Simulation summary

crystal; symmetry; system; functional; direction-averaged hole mass m_h (harmonic mean) [m_0]
CBr3F; Pnma; 6 GPa; TASK; 1.705
PbRaCl6; R-3; at the lattice parameters of RaSnCl6; MS1; 2.296